Simulation summary

an O vacancy near the interface of SiO2 on Si0.75Ge0.25(001) strained to Si (0.9 Å into the Si0.75Ge0.25 from interface 1, total charge 0, reaction: Si-Si + H2O → Si-OH + H-Si) was studied in r2SCAN meta-GGA (remark: one path at one site in one model; the bonds that change differ from those named; the reactants have a lower arrangement; not checked against measurements), where its forward energy barrier equals 0.35 eV and its total-energy change from initial to final state equals -1.15 eV.

Within RPBE, a regular Si-O bond near the interface of SiO2 on Si(001) (0.5 Å into the Si from interface 1, total charge 0, reaction: Si-O + H2O → Si-OH + H-O) (remark: one path at one site in one model; not checked against measurements) is found to have a forward energy barrier of 1.37 eV, an activation energy of the reverse reaction of 0.60 eV and a total-energy change from initial to final state of 0.77 eV.

a Ge dangling bond (backed by two Si and one Ge) near the interface of SiO2 on relaxed Si0.25Ge0.75(001) (0.9 Å into the Si0.25Ge0.75 from interface 1, total charge 0, reaction: Ge-H + H′2 → Ge-H′ + HH′) was studied in r2SCAN meta-GGA (remark: one path at one site in one model; the same calculation in HSE06 missed its lab check), where its forward energy barrier equals 3.00 eV.

a regular O atom near the interface of Al2O3 on As-terminated In0.5Ga0.5As(001) (1.5 Å into the amorphous Al2O3 from interface 1, the upper As-terminated (001) face of In0.5Ga0.5As against Al2O3, total charge +1, reaction: H in a bond of the channel → H on the interface's O) was studied in HSE06 hybrid DFT (remark: one path at one site in one model; an end point may not be fully relaxed; more than one step, with one saddle converged; the path dips below its start; the reactants have a lower arrangement; not checked against measurements), where its forward energy barrier equals 0.41 eV.